Simulation summary

crystal & symmetry & case & theory & remark & conduction-band effective mass [m_e] & experiment \\
\hline
WTe2 & - & sheet, -1.5% biaxial strain in its plane & SCAN & doubtful & 0.44 & - \\
Y$_{3}$Si$_{6}$N$_{11}$ & #100 & uniaxially strained by -2% along [001] & PBE & - & 1.89 & - \\
MgSc$_{2}$HfO$_{6}$ & #164 & - & PBEsol & - & 0.97 & - \\
Sc2InAl2N5 & R-3m & - & PBE & - & 0.42 & - \\
InGa2Al3P6 & Cm & - & PBEsol & doubtful & 0.36 & - \\
TaVO$_{5}$ & #11 & uniaxially strained by -1% along [100] & r²SCAN & doubtful: the cell's symmetry or starting geometry may have kept it from a lower structure & 4.51 & - \\
Pb$_{2}$SnTiO$_{6}$ & #123 & - & PBE & doubtful & 0.42 & - \\
3C-SiC & F-43m & - & PBEsol & - & 0.29 & electron mass = 0.32 m_e (3C, conductivity) \\
MgZn$_{5}$Se$_{3}$Te$_{3}$ & #156 & - & PBEsol & - & 0.12 & - \\
LiAgF$_{2}$ & #166 & - & PBE+D3(BJ) & - & 1.06 & - \\
CsRbLi$_{4}$Br$_{6}$ & #12 & - & rVV10 & - & 0.35 & - \\
HfSiC$_{2}$ & #160 & - & PBEsol & doubtful & 0.45 & - \\